AsBaMn2N (Cmcm) by DFT-r2SCAN -> energy of formation -0.8 eV/atom
C4GeSi3 (Pmn21) by r²SCAN+rVV10 -> energy of formation -0.2 eV/atom
N2ScTi2 (R-3m) by DFT-r2SCAN -> energy of formation -1.7 eV/atom
ZnGa2SnN4 (Pc) by DFT-r2SCAN -> energy of formation -0.4 eV/atom
CrO3Ti (P-1) by r²SCAN+U -> energy of formation -2.7 eV/atom
scheelite-type europium(II) tungstate by DFT-r2SCAN -> energy of formation -2.9 eV/atom
AlCa2Rh2 (Immm) by DFT-r2SCAN -> energy of formation -0.7 eV/atom
C16Ca3Cl3Na (P3m1) by r²SCAN+rVV10 -> energy of formation -0.5 eV/atom
Cr2N8TeTi6 (Cmmm) by DFT-r2SCAN -> energy of formation -1.4 eV/atom
half-Heusler PdSbY by r²SCAN+rVV10 -> energy of formation -1.2 eV/atom
MgCdTe2 (R3m) by HSE06+D3 -> energy of formation -0.7 eV/atom
Mg5Zn2O7 (C2/m) by DFT-HSE06 -> energy of formation -2.4 eV/atom
AlC2NbSc2 (P63/mmc) by revTPSS -> energy of formation -0.7 eV/atom
La2O2(CN2) (lanthanum oxycyanamide) (Cmce) by DFT-r2SCAN -> energy of formation -2.3 eV/atom
BaO3Zn2 (Immm) by DFT-r2SCAN -> energy of formation -2.0 eV/atom
AlGeSi2Zr2 (Amm2) by DFT-r2SCAN -> energy of formation -0.7 eV/atom